First-principles data

When olivine MgNiSiO4 (temp. 300 K) is calculated with r2SCAN+U, the third-order anharmonic force in classically sampled thermal configurations as a percent of the harmonic force is 13, the four-phonon scattering as a percentage of all scattering of heat-carrying phonons is 3 and the wave-like tunneling share of κL in percent is 4. We ran r2SCAN+rVV10 on Sr2Ag2SbP (P-6m2, hexagonal) (temp. 600 K) and found that its third-order anharmonic force in classically sampled thermal configurations as a percent of the harmonic force is 30, its four-phonon scattering as a percentage of all scattering of heat-carrying phonons is 21 and its wave-like tunneling share of κL in percent is 14. When Zn2AlAsO6 (C2/c, monoclinic) (temp. 300 K) is calculated with r²SCAN, the third-order anharmonic force in classically sampled thermal configurations as a percent of the harmonic force is 13, the four-phonon scattering as a percentage of all scattering of heat-carrying phonons is 4 and the wave-like tunneling share of κL in percent is 3. When AlVO4 (P-1, triclinic) (temp. 600 K) is calculated with r²SCAN, the third-order anharmonic force in classically sampled thermal configurations as a percent of the harmonic force is 19, the four-phonon scattering as a percentage of all scattering of heat-carrying phonons is 12 and the wave-like tunneling share of κL in percent is 24. When UB4O8 (C2/c, monoclinic) (temp. 600 K) is calculated with r2SCAN+U, the third-order anharmonic force in classically sampled thermal configurations as a percent of the harmonic force is 14, the four-phonon scattering as a percentage of all scattering of heat-carrying phonons is 6 and the wave-like tunneling share of κL in percent is 15. When Sr10FeRu4O20 (I4/m, tetragonal) (temp. 300 K) is calculated with r2SCAN+U, the third-order anharmonic force in classically sampled thermal configurations as a percent of the harmonic force is 16 and the four-phonon scattering as a percentage of all scattering of heat-carrying phonons is 12. We ran r2SCAN+rVV10 on TaOBr2Cl (C2/m, monoclinic) (temp. 300 K) and found that its third-order anharmonic force in classically sampled thermal configurations as a percent of the harmonic force is 17, its four-phonon scattering as a percentage of all scattering of heat-carrying phonons is 16 and its wave-like tunneling share of κL in percent is 4. We ran r2SCAN+U on LuV2O6 (P-1, triclinic) (temp. 300 K) and found that its third-order anharmonic force in classically sampled thermal configurations as a percent of the harmonic force is 15, its four-phonon scattering as a percentage of all scattering of heat-carrying phonons is 6 and its wave-like tunneling share of κL in percent is 10. When BiAl2Se4 (P4/nnc, tetragonal) (temp. 600 K) is calculated with r2SCAN+rVV10, the third-order anharmonic force in classically sampled thermal configurations as a percent of the harmonic force is 24, the four-phonon scattering as a percentage of all scattering of heat-carrying phonons is 12 and the wave-like tunneling share of κL in percent is 11. We ran r²SCAN on Zn2Ge3O8 (P4332, cubic) (temp. 600 K) and found that its third-order anharmonic force in classically sampled thermal configurations as a percent of the harmonic force is 18, its four-phonon scattering as a percentage of all scattering of heat-carrying phonons is 7 and its wave-like tunneling share of κL in percent is 14. We ran r²SCAN on Ca4BiAsO (I4mm, tetragonal) (temp. 600 K) and found that its third-order anharmonic force in classically sampled thermal configurations as a percent of the harmonic force is 23, its four-phonon scattering as a percentage of all scattering of heat-carrying phonons is 12 and its wave-like tunneling share of κL in percent is 14. We ran r²SCAN on CdZnO2 (P-4m2, tetragonal) (temp. 300 K) and found that its third-order anharmonic force in classically sampled thermal configurations as a percent of the harmonic force is 23, its four-phonon scattering as a percentage of all scattering of heat-carrying phonons is 14 and its wave-like tunneling share of κL in percent is 1. When SrAuScS3 (P21/m) (at 600 K) is calculated with r²SCAN, the third-order anharmonic force in classically sampled thermal configurations as a percent of the harmonic force is 28, the four-phonon scattering as a percentage of all scattering of heat-carrying phonons is 23 and the wave-like tunneling share of κL in percent is 24. We ran r2SCAN+rVV10 on K2CoS2 (Ibam, orthorhombic) (temp. 300 K) and found that its third-order anharmonic force in classically sampled thermal configurations as a percent of the harmonic force is 25, its four-phonon scattering as a percentage of all scattering of heat-carrying phonons is 11 and its wave-like tunneling share of κL in percent is 9. When Ti8CN7 (Fm-3m, cubic) (temp. 300 K) is calculated with r²SCAN, the third-order anharmonic force in classically sampled thermal configurations as a percent of the harmonic force is 13 and the four-phonon scattering as a percentage of all scattering of heat-carrying phonons is 7. We ran r²SCAN on CaNb2O3(PO4)2 (C2/c) (at 300 K) and found that its third-order anharmonic force in classically sampled thermal configurations as a percent of the harmonic force is 13, its four-phonon scattering as a percentage of all scattering of heat-carrying phonons is 11 and its wave-like tunneling share of κL in percent is 24. We ran r²SCAN on EuIr4In2Ge4 (I-42m) (at 300 K) and found that its third-order anharmonic force in classically sampled thermal configurations as a percent of the harmonic force is 16, its four-phonon scattering as a percentage of all scattering of heat-carrying phonons is 4 and its wave-like tunneling share of κL in percent is 5. When Cs6AlSb3 (P21/m, monoclinic) (temp. 300 K) is calculated with r2SCAN+rVV10, the third-order anharmonic force in classically sampled thermal configurations as a percent of the harmonic force is 25, the four-phonon scattering as a percentage of all scattering of heat-carrying phonons is 13 and the wave-like tunneling share of κL in percent is 27. When Mg14CoMnO16 (P4/mmm, tetragonal) (temp. 600 K) is calculated with r2SCAN+U, the third-order anharmonic force in classically sampled thermal configurations as a percent of the harmonic force is 18 and the four-phonon scattering as a percentage of all scattering of heat-carrying phonons is 10. When wurtzite CdO (temp. 300 K) is calculated with r²SCAN, the third-order anharmonic force in classically sampled thermal configurations as a percent of the harmonic force is 26, the four-phonon scattering as a percentage of all scattering of heat-carrying phonons is 18 and the wave-like tunneling share of κL in percent is 1. We ran r²SCAN on SrAl2Ge2O8 (P-3) (at 300 K) and found that its third-order anharmonic force in classically sampled thermal configurations as a percent of the harmonic force is 15, its four-phonon scattering as a percentage of all scattering of heat-carrying phonons is 14 and its wave-like tunneling share of κL in percent is 5. When AgMnO2 (C2/m) (at 600 K) is calculated with r2SCAN+U, the third-order anharmonic force in classically sampled thermal configurations as a percent of the harmonic force is 25, the four-phonon scattering as a percentage of all scattering of heat-carrying phonons is 21 and the wave-like tunneling share of κL in percent is 2. We ran r²SCAN on Gd2HfO5 (Cmcm, orthorhombic) (temp. 300 K) and found that its third-order anharmonic force in classically sampled thermal configurations as a percent of the harmonic force is 14, its four-phonon scattering as a percentage of all scattering of heat-carrying phonons is 6 and its wave-like tunneling share of κL in percent is 4. When clinopyroxene CaMgGe2O6 (temp. 300 K) is calculated with r²SCAN, the third-order anharmonic force in classically sampled thermal configurations as a percent of the harmonic force is 16, the four-phonon scattering as a percentage of all scattering of heat-carrying phonons is 7 and the wave-like tunneling share of κL in percent is 9.